| crystal | system | functional | remark | result |
|---|---|---|---|---|
| Ru(0001)-(1×1)-H with H in all fcc hollows | C atom (in a molecule with no bond to the surface; bonded to 2 C and S) of intact adsorbed PhSH, 0.99 nm⁻² coverage | r²SCAN ΔSCF on r²SCAN+rVV10 geometries | not checked against measurements; a charge-transfer final state, so the main line may lie higher | core-level C 1s binding-energy shift (relative to C bonded to 2 C and S in gaseous PhSH, after adding the adsorbate-free surface's work function) -1.07 eV; final-state (screening) part of the C 1s shift (relative to C bonded to 2 C and S in gaseous PhSH, after adding the adsorbate-free surface's work function) -1.71 eV |
| zinc-blende ZnS(110), with one H2S for each top Zn, a third of them split into SH and H | C atom (in C2H6S; bonded to 3 H and C) of reacted EtSH (bonded to the surface, from which H2S came loose), coverage 0.82 per nm² | HSE06 ΔSCF on r²SCAN+rVV10 geometries | not checked against measurements; the surface is metastable, as it has a lower form; other products may be lower | C 1s binding energy shift relative to C bonded to 3 H and C in gas-phase ethanethiol -0.81 eV |
| (0001) face of beta-Si3N4 bearing 6.0 NH2 and 6.0 NH species per square nanometre | C atom (in C9H24N3Zr; bonded to 3 H and N; one of 3 alike) of the adsorbed product of the step N-H* + Zr(NEtMe)4 → N-Zr(NEtMe)3* + HNEtMe, 0.67 nm⁻² coverage | HSE06 ΔSCF on r²SCAN+rVV10 geometries | not checked against measurements; the product may have lower forms | C 1s core-level shift (CLS) vs. gas-phase Zr(NEtMe)4 C bonded to 3 H and N, mean of 4 alike atoms -1.62 eV |
| clean Cu2O(111) slab | C atom (in C2F3O2; bonded to 3 F and C) of reacted CF3COOH (split into C2F3O2 (on Cu) and H (on O)), 0.81 nm⁻² coverage | PBEsol ΔSCF on r²SCAN+rVV10 geometries | not checked against measurements; another termination may be more stable; the surface is metastable, as it has a lower form; includes a rearrangement of the slab; other products may be lower; less sure, as electrons probably drifted into a level that the hole pulls down | ΔBE(C 1s) vs. C bonded to 3 F and C in CF3COOH(g) -2.07 eV |
| bare Mo(110) surface | C atom (bonded to 3 H and Si; one of 3 alike) of intact adsorbed SiMe3F, 0.89 nm⁻² coverage | r²SCAN ΔSCF on r²SCAN+rVV10 geometries | not checked against measurements; at best metastable, as a reacted form is lower; the hole is probably overscreened in this small cell | core-level C 1s binding-energy shift (relative to C bonded to 3 H and Si in gaseous SiMe3F, after adding the adsorbate-free surface's work function) -0.98 eV; final-state (screening) part of the C 1s shift (relative to C bonded to 3 H and Si in gaseous SiMe3F, after adding the adsorbate-free surface's work function) -2.02 eV |
| hydroxyl-covered anatase TiO2(001) with a terminal OH density of 4.7 × 10¹⁴ cm⁻² | C atom (in C4H13N2Si; bonded to 3 H and N; 4.1 Å above the adsorbate-free surface's top heavy atom; one of 3 alike) of the adsorbed product of the step O-H* + SiH(NMe2)3 → O-SiH(NMe2)2* + HNMe2, 0.78 nm⁻² coverage | r²SCAN ΔSCF on r²SCAN+rVV10 geometries | not checked against measurements; the real surface's full reconstruction is left out; the product may have lower forms | ΔBE(C 1s) vs. C bonded to 3 H and N in SiH(NMe2)3(g) 0.30 eV; initial-state C 1s binding-energy shift vs. C bound to 3 H and N in gas-phase tris(dimethylamino)silane (TDMAS) 1.09 eV; ΔE_FS, final-state part of the C 1s CLS referenced to C bound to 3 H and N in gaseous HSi(NMe2)3 -0.79 eV |
| clean In0.5Ga0.5As(110) slab | C atom (bonded to H, N and C; one of 2 alike) of intact adsorbed pyridine, 0.69 nm⁻² coverage | PBEsol ΔSCF on r²SCAN+rVV10 geometries | not checked against measurements; the alloy is an ordered stand-in; less sure, as electrons probably drifted into a level that the hole pulls down | ΔBE(C 1s) relative to C bonded to H, N and C in gaseous pyridine -0.55 eV |
| SiO2 (nitrided) on SiC (4H polytype, polar planes) | C atom (bonded to 2 H at 1.09 Å and 2 Si at 1.94 to 1.96 Å; bonded to the added H; 1.3 Å into the amorphous SiO2 from the interface at the Si face (0001) of 4H-SiC) at interstitial H (charge +1; 1.5 Å into the amorphous SiO2 from the interface at the Si face (0001) of 4H-SiC) in a stack | PBEsol ΔSCF on HSE06 geometries | atoms' shifts narrowly missed their lab check; one small model of the interface; includes a wider rearrangement of the stack; atoms move off their sites; includes this model's interface dipole | C 1s XPS peak shift toward higher binding energy relative to the mean line inside defect-free 4H-SiC 0.85 eV; initial-state term of the C 1s XPS chemical shift, measured from the mean peak position within the 4H-SiC of the defect-free model 0.23 eV; C 1s final-state shift with respect to the mean line in the interior of pristine 4H-SiC 0.62 eV |